First-principles data

Compound; System; Theory; Remark; Result
a-WO3; one N2 molecule; transition-state theory on rev-vdW-DF2 on r2SCAN+rVV10 geometries; "not checked against measurements; a learned potential made the glass; its cells are open ones, with large voids; uncertain by an order of magnitude or more; a real film may be far more permeable; in some cells the gas only turns or shifts at the saddle, or a lower path may be missing, or the top is approximate, as no saddle converged, or what the saddle joins is unconfirmed, or the barrier is only a lower bound for its path"; "common logarithm of the infinite-dilution permeability in mol m⁻¹ s⁻¹ Pa⁻¹ at T = 25 °C (median of 3 supercells) -11.3; common logarithm of the infinite-dilution permeability in mol m⁻¹ s⁻¹ Pa⁻¹ at T = 200 °C (median of 3 supercells) -11.8; common logarithm of the infinite-dilution permeability in mol m⁻¹ s⁻¹ Pa⁻¹ at T = 400 °C (median of 3 supercells) -12.0"
a-As2Se3; one NH3 molecule; transition-state theory on r2SCAN on r2SCAN+rVV10 geometries; "not checked against measurements; a learned potential made the glass; may hold only below about 10^4 Pa; uncertain by an order of magnitude or more; a real film may be far more permeable; in some cells one of the path's saddles is unconfirmed, so the barrier may be too low, or a lower path may be missing"; common logarithm of the infinite-dilution permeability in mol m⁻¹ s⁻¹ Pa⁻¹ at T = 25 °C (median of 5 supercells) -27.0
a-La2Si2O7; one H2O molecule, at one cell's bottleneck, in a ring of 2 La, 4 Si and 6 O atoms, centred 1.7 Å from the nearest atom of the undisturbed glass, closest contact H to O 1.52 Å; transition-state theory on r2SCAN+rVV10; "not checked against measurements; a learned potential made the glass; may hold only below about 10^-4 Pa; for the intact gas, which may also react with the glass; a lower path may be missing; uncertain by an order of magnitude or more; a real film may be far more permeable"; log₁₀ gas permeability in mol·m/(m²·s·Pa), that cell, dilute limit, 25 °C -32.9
amorphous SnO2; one H2O molecule; transition-state theory on r2SCAN on r2SCAN+rVV10 geometries; "not checked against measurements; a learned potential made the glass; may hold only below about 10^3 Pa; for the intact gas, which may also react with the glass; may be too low, as a cell with no path isn't counted; uncertain by an order of magnitude or more; a real film may be far more permeable; in some cells the barrier is only a lower bound for its path"; log10 permeation coefficient in mol/(m·s·Pa), 25 °C, low-pressure limit, single-cell median -64.6